Formula & System & Functional & Remark & Result \\
\hline
Si$_{0.5}$Ge$_{0.5}$(100) surface with each dimer's Si bearing OH and its Ge bearing H, on alternate sides of the dimer row & reaction MoOCl4 → MoOCl3* + Cl* (opening one of the surface's Si-Ge bonds), slab cell with a surface area of 1.22 nm² & optB88-vdW//r2SCAN+rVV10 & r2SCAN+rVV10 missed its lab check on barriers; a lower path may exist; one random arrangement of the alloy; the saddle covers only part of the step; the saddle may be that of another motion & transition-state energy relative to the separated reactants -0.42 eV \\
amorphous Al$_{2}$O$_{3}$ film surface with an areal OH density of 7.2/nm² & reaction SiMe2(NMe2)2 → SiMe2(NMe2)* + NMe2* (with one of the surface's OH pulled off it and onto the Si in the product's settled form, so that the unit has no bond to the surface; SiMe2(NMe2)2 = bis(dimethylamino)dimethylsilane), in-plane cell area 1.11 nm², pressure of the gas 10 Pa & transition-state theory on optB88-vdW//r2SCAN+rVV10 & r2SCAN+rVV10 missed its lab check on sticking probabilities; a product has no bond to the surface, and might desorb; one patch of a glass that a learned potential made; other bonds change too; the product can fall back, so it assumes a further step that takes 1 s; the saddle covers only part of the step; the slab has a lower form; with estimated vibrations & log10 of the net rate per site in s⁻¹ at 150 °C, ignoring competing reactions -9.4; log10 of the net rate per site in s⁻¹ at 250 °C, ignoring competing reactions -8.3; log10 of the net rate per site in s⁻¹ at 350 °C, ignoring competing reactions -7.8; log10 of the net rate per site in s⁻¹ at 450 °C, ignoring competing reactions -7.8 \\
clean Mo(110) surface & reaction C4H7O* + H2 → C4H8O + H* at a full inhibitor layer of butanoic acid (bound by nPrCOOH → C4H7O* + O* + ½ H2; 3.9 per nm²), slab cell with a surface area of 1.54 nm² & r2SCAN+rVV10 & this method missed its lab check on layers' densities and losses & adsorbed-product state energy with respect to the isolated reactants -0.39 eV; ΔE$_{rxn}$ (separated reactants → separated products) 1.41 eV; net reaction energy with reactants and products at infinite separation and the surface annealed 1.19 eV; energy cost of desorbing the volatile by-product 1.80 eV \\
amorphous SiO$_{2}$ film surface with an areal OH density of 4.1/nm² & reaction [C8H17O3P]H* + Hf(NMe2)4 → [C8H17O3P]Hf(NMe2)3* + HNMe2 (Hf(NMe2)4 = tetrakis(dimethylamido)hafnium) at a full inhibitor layer of octylphosphonic acid (bound by OctPO3H2 + OH* → PC8H18O3* + H2O; 4.1 per nm²), less one molecule per cell,, in-plane cell area 1.45 nm², pressure of the gas 10 Pa & transition-state theory on optB88-vdW//r2SCAN+rVV10 & not checked against measurements; a higher saddle may lie on the way; an unconfirmed saddle; one patch of a glass that a learned potential made; the reference layer relaxed to a lower form; the separated products may be too high; the slab has a lower form; with estimated vibrations & log10 of the net rate per site in s⁻¹ at 150 °C, ignoring competing reactions 4.1; log10 of the net rate per site in s⁻¹ at 250 °C, ignoring competing reactions 3.4; log10 of the net rate per site in s⁻¹ at 350 °C, ignoring competing reactions 2.4 \\